DFT results

Formula & Symmetry & Functional & Remark & Mean electron mass [electron masses] \\
\hline
AsPO₄ & Cmcm & PBEsol+D3 & - & 0.65 \\
HfZrSnS6 & R3 & r²SCAN+D3(BJ) & - & 0.58 \\
MgCd2ZnS4 & Pmm2 & r²SCAN & - & 0.20 \\
ordered Mg₀.₅Cd₀.₅O & Pmmn & r²SCAN & - & 0.25 \\
SnRu₃Ti₂ & P3̄m1 & r²SCAN & - & 0.77 \\
ordered Sc₀.₂Ga₀.₈N & I4̄m2 & MS0 & - & 0.20 \\
Ba2GaSbO6 & Fm-3m & HSE06 & - & 0.20 \\
SrCaNCl & R-3m & WC & - & 0.58 \\
BaSe₂S & Cc & EV93 & - & 1.23 \\
AuKBaF₆ & C2 & GGA-PBEsol & doubtful: it relaxed to a cell whose proportions differ from the given one's by over 8% & 3.61 \\
Al₂GaInAsPSb₂ & P1 & SCAN+rVV10 & doubtful & 0.15 \\
Cd₃MgS₂Se₂ & R3m & GGA-PBEsol & - & 0.11 \\